{"formula": "amorphous Si3N4 film surface with NH2 and NH site densities of 4.3 and 4.3 nm⁻², respectively", "case": "reaction [C5H7O2]* + Hf(MeCp)2Me(OMe) → Me* + [C5H7O2]Hf(MeCp)2(OMe) (Hf(MeCp)2Me(OMe) = methoxo(methyl)bis(methylcyclopentadienyl)hafnium) at a full inhibitor layer of acetylacetone (enol) (bound by Hacac + NH2* → C5H7O2* + NH3; 3.4 per nm²), less one molecule per cell,, cell footprint 1.16 nm², gas pressure set to 10 Pa", "xc": "transition-state theory on rev-vdW-DF2//r2SCAN+rVV10", "remark": "not checked against measurements; a higher saddle may lie on the way; an unconfirmed saddle; its edge-sharing tetrahedra may be unusually reactive; one patch of a glass that a learned potential made; the slab has a lower form; with estimated vibrations", "log10 of the net rate per site in s⁻¹, ignoring competing reactions (150 °C)": -37.1, "log10 of the net rate per site in s⁻¹, ignoring competing reactions (250 °C)": -31.0, "log10 of the net rate per site in s⁻¹, ignoring competing reactions (350 °C)": -26.8}